First-principles data

| crystal | symmetry | case | method | result | lab value |
|---|---|---|---|---|---|
| HfPt2Se5Te | P3m1 | on the lattice of VPt2Se5Te | rVV10 | mean distance to the nearest neighbour 2.618 Å; mean distance from the Hf site to its 6 nearest neighbours 2.784 Å | - |
| hexagonal GaP | - | - | PBEsol+D3 | hole mass (harmonic mean over directions) 0.255 m_e | GaP (sphalerite, F-43m): hole mass 0.67 m_e |
| Al₃Co₆Y₂B | P6̄m2 | uniaxial strain ∥ [0001]: -1% | DFT (PBEsol) | mean transverse strain 0.428 % | - |
| SnGe | P6₃mc | - | PET-OMAD-S (machine-learned potential) | formation energy 0.0 eV/atom | - |